Crystal  Symmetry  Case  Method  Remark  Charge transition level ε(+1/0) at the dislocation core, relative to the bulk VBM [eV]  Bulk defect level (+2/+1) above E_v [eV]  Bulk defect level (+1/0) above E_v [eV]  Bulk defect level (0/-1) above E_v [eV]
Si  #227  Ta on an interstitial site at the Shockley partial with a 90° angle between Burgers vector and dislocation line, Burgers vector 1/6⟨112⟩, line along ⟨110⟩, glide plane (111), core structure: glide set, with the single-period reconstruction, one defect per 15.4 Å of line  DFT-r2SCAN  not checked against measurements  0.33  0.13  0.27  0.65